First-principles data

Ir in I4/mmm; HSE06 hybrid DFT; average DOS within approximately ±0.4 eV of the Fermi level 0.724 states/eV per atom
ScV4Ru5 in P4/mmm, (110) surface, 6.4 Å film; HSE06 hybrid DFT; WF 4.59 eV